Simulation summary

initially bare Si(100), with buckled dimers (p(2×2)), then modified (added HBr: 3.4 per nm²), recoil ejection of SiBr from the surface, kick along the outward normal to the group SiBr as a whole, which has 3 Si-Si bonds to the surface and whose Si lies 2.07 Å below the highest atom, 1.18 nm² cell at 0 K, one trajectory after a recoil of 19.03 eV | r2SCAN molecular dynamics | force on the SiBr group directed back towards the surface at 72.39 fs 1.54 eV/Å | force on the SiBr group directed back towards the surface at 84.35 fs 1.27 eV/Å | force on the SiBr group directed back towards the surface at 96.89 fs 0.89 eV/Å | force on the SiBr group directed back towards the surface at 109.94 fs 0.56 eV/Å | force on the SiBr group directed back towards the surface at 123.14 fs 0.20 eV/Å